Relaxed structures from a DFT study of the aqueous cleavage of the Si-O bond of Si(OH)2F-OH by acid hydrolysis with H3O⁺; 3 further explicit waters

They can include metastable forms and fragments. Learned potentials proposed many of the starting structures.

The reactants' complex (1 F, 12 H, 7 O and 1 Si atoms, charge +1, singlet), relaxed in B3LYP-D4 in a continuum of water:
21
pbc="F F F"
O -1.197 -1.831 -0.792
Si -2.021 -0.448 -0.478
O -1.532 0.665 -1.537
F -3.573 -0.713 -0.797
O -1.98 -0.018 1.079
O 0.409 -0.065 2.383
O 1.516 -1.538 -1.29
O 1.842 0.442 0.248
O 0.507 2.357 -0.939
H -1.392 -2.629 -0.275
H -0.813 1.308 -1.319
H -1.129 -0.036 1.585
H 0.568 -1.776 -1.168
H 0.609 -0.92 2.8
H 0.501 0.596 3.09
H 1.741 -0.388 -0.376
H 2.022 -2.322 -1.023
H 1.374 1.217 -0.202
H 1.333 0.246 1.101
H 0.943 2.743 -1.717
H 0.273 3.11 -0.371

The products' complex (1 F, 12 H, 7 O and 1 Si atoms, charge +1, singlet), relaxed in B3LYP-D4 in a continuum of water:
21
pbc="F F F"
O 1.431 -1.191 1.221
Si -0.127 -1.522 1.466
O -0.953 -2.066 0.189
F -0.159 -2.723 2.532
O 2.275 -0.077 -1.108
O 0.151 1.449 -1.266
O -1.788 -0.265 -1.676
O -0.814 -0.206 2.165
O -0.248 2.273 1.089
H 1.754 -0.818 0.364
H -1.281 -1.436 -0.501
H 3.119 0.4 -1.028
H -0.615 0.819 -1.464
H 2.391 -0.69 -1.852
H 0.994 0.89 -1.255
H -2.675 0.092 -1.497
H -1.829 -0.615 -2.581
H -0.43 1.445 1.593
H -1.751 -0.234 2.416
H 0.009 1.817 -0.299
H 0.546 2.659 1.493

The products' complex (1 F, 12 H, 7 O and 1 Si atoms, charge +1, singlet), relaxed in B3LYP-D4 in a continuum of water:
21
pbc="F F F"
O -0.467 -2.057 0.508
Si 0.393 -1.837 -0.829
O -0.456 -0.963 -1.911
F 0.644 -3.305 -1.43
O -0.43 1.87 0.771
O -0.595 -0.167 2.433
O -1.994 1.216 -1.133
O 1.916 1.653 -0.209
O 1.838 -1.104 -0.63
H -0.517 -1.371 1.223
H -0.078 -0.758 -2.781
H -1.57 0.394 -1.468
H 0.519 1.819 0.363
H 0.132 -0.227 3.076
H -0.492 1.135 1.457
H -2.88 0.953 -0.837
H -1.411 -0.193 2.961
H 2.03 2.135 -1.044
H 1.986 0.7 -0.441
H -1.099 1.631 0.019
H 2.533 -1.523 -0.098

An intermediate (1 F, 12 H, 7 O and 1 Si atoms, charge +1, singlet), relaxed in B3LYP-D4 in a continuum of water:
21
pbc="F F F"
O 1.749 1.662 -1.138
Si 1.695 0.618 0.147
O 1.718 1.137 1.719
F 3.342 0.239 0.096
O 1.237 -0.979 -0.153
O -1.146 -1.81 -0.37
O -1.646 0.247 -1.931
O -1.712 -0.49 1.831
O -0.154 1.052 0.207
H 2.617 1.73 -1.562
H 2.579 1.054 2.155
H 1.968 -1.608 -0.259
H -2.615 -0.194 2.034
H -1.511 -1.465 0.504
H -0.139 -1.573 -0.305
H -2.543 0.603 -2.045
H -1.484 -1.157 -1.061
H -1.25 0.24 -2.818
H -1.354 -0.836 2.665
H -0.666 0.917 -0.632
H -0.688 0.612 0.918

An intermediate (1 F, 12 H, 7 O and 1 Si atoms, charge +1, singlet), relaxed in B3LYP-D4 in a continuum of water:
21
pbc="F F F"
O 2.218 0.163 -0.616
Si 1.144 -0.865 0.099
O 0.217 -0.783 -1.534
F 1.921 -0.915 1.583
O -0.233 -0.156 0.84
O -0.58 1.504 -2.507
O -0.472 0.316 3.321
O 1.119 -2.499 -0.121
O -2.139 1.012 -0.27
H 2.933 0.471 -0.04
H -0.521 -1.402 -1.666
H -0.276 0.015 1.859
H 0.051 2.24 -2.448
H -0.887 1.494 -3.429
H -0.036 0.103 -1.949
H 0.285 0.795 3.696
H -0.537 -0.5 3.844
H 1.496 -3.015 0.607
H -1.055 0.294 0.352
H -1.77 1.307 -1.134
H -2.878 0.421 -0.488

An intermediate (1 F, 12 H, 7 O and 1 Si atoms, charge +1, singlet), relaxed in B3LYP-D4 in a continuum of water:
21
pbc="F F F"
O 2.481 0.488 -0.913
Si 1.712 0.262 0.537
O 0.393 1.253 0.895
F 2.779 1.233 1.42
O 0.517 -0.832 -0.453
O -1.722 -1.666 0.857
O -1.082 0.419 -2.278
O -1.997 0.852 0.147
O 1.947 -1.088 1.467
H 3.236 1.093 -0.875
H 0.592 2.028 1.442
H 0.065 -0.407 -1.228
H -2.106 -0.099 0.464
H -0.205 -1.275 0.065
H -2.257 -2.375 0.464
H -0.754 1.183 -2.78
H -1.568 -0.128 -2.918
H -1.838 0.77 -0.846
H -1.059 1.108 0.507
H -1.678 -1.864 1.807
H 2.544 -0.956 2.218
